Simulation summary

PET-MAD-S 1.6 (machine-learned potential) gives ordered GaP₀.₅As₀.₅ (P3m1, #156) (ε_biax = +3% in the (0001) plane) an energy relative to the unstrained cell of 18.62 meV/atom and a mean in-plane stress, positive in tension of 4.426 GPa.

r²SCAN predicts that WSnO₅ (Amm2, #38) (remark: doubtful: the gap is so narrow that the bands may be inverted) has a hole mass (harmonic mean over directions) of 2.242 m_e.

WC gives Ti₂Ba₂O₅S (Pmm2, #25) a calculated smallest direct gap of 1.731 eV.

rSCAN gives aluminum nitride a bulk modulus of 214 GPa. Measurements on AlN (P63mc) find a bulk modulus of 210 GPa (wurtzite, 300 K, adiabatic, derived from single-crystal stiffnesses).